## NiLi₃H₆ (space group #166)
r2SCAN results
E_f: -0.26 eV atom⁻¹

## PbSc2O4 (space group Cmcm)
r2SCAN results
E_f: -2.99 eV atom⁻¹

## SnCaSr (space group #189)
PBE results
E_f: -0.66 eV atom⁻¹

## Li₃P (space group #225)
r2SCAN results
E_f: -0.76 eV atom⁻¹